crystal, symmetry, method, remark, energy of mixing from Zr2CrMn3 and Zr2CrTi3 in the P63/mmc structure [meV/atom]
Zr2CrTi2Mn, "Cmcm, no. 63", DFT (PBEsol), doubtful: the cell and its end members may not have kept one structure, -46.92